Calculated properties

## Cu3RhAl4 [Im-3m]
DFT (r2SCAN) results
remark: doubtful: the cell and its end members may not have kept one structure
mixing energy relative to RhAl and CuAl in the Pm-3m structure: -54.77 meV per atom

## CuRh3Al4 [Im-3m]
r²SCAN-L results
remark: doubtful: the cell and its end members may not have kept one structure
mixing energy relative to RhAl and CuAl in the Pm-3m structure: 3.696 meV per atom

## CuRhAl2 [P4/mmm]
DFT (LDA) results
remark: doubtful: the cell and its end members may not have kept one structure
mixing energy relative to RhAl and CuAl in the Pm-3m structure: -23.60 meV per atom